DFT results

tetragonal EuPt<sub>2</sub>Si<sub>2</sub> (I4/mmm, tetragonal) / r²SCAN / net spin moment 0.00 μ_B/atom
MgMo9Zn7Al18Ge (P1), (100) surface / the study of adsorption in HSE06 (starting from r²SCAN's structures) (remark: on one of two sides that nearly tie) / H adsorption energy (HSE06) -0.72 eV / HSE06 adsorption energy of H relative to that of N 0.50 eV
tetragonal MgS (magnesium sulphide) (P4mm, tetragonal), spin-paired calculation / r²SCAN / E<sub>f</sub> -1.64 eV per atom; vs expt.: MgS (niningerite, Fm-3m): formation enthalpy = -348 kJ/mol (298.15 K)
cubic Rb<sub>3</sub>SbTe<sub>3</sub> (P2<sub>1</sub>3, cubic) / r²SCAN+rVV10 / volume 43.6 Å³/atom